First-principles data

Within r2SCAN, Mg2Pd3Au4 (C2/m) is found to have a principal EFG component Vzz at the Mg site of 0.17 ×10²¹ V/m², an asymmetry parameter of the electric field gradient at Mg of 0.27, an unsigned quadrupole coupling constant (QCC) of Mg of 0.808 MHz and a position of the highest-frequency peak in the magnesium NQR spectrum of 0.239 MHz.
Li5Sn2 (R-3m) was studied in r2SCAN, where its Sn 5s electron count per atom (filled states) equals 1.5, its Sn 5s-band center vs. EF (occupied states) equals -7.45 eV, its Sn 5p electron count per atom (filled states) equals 3.7 and its Sn 5p-band center vs. EF (occupied states) equals -2.15 eV.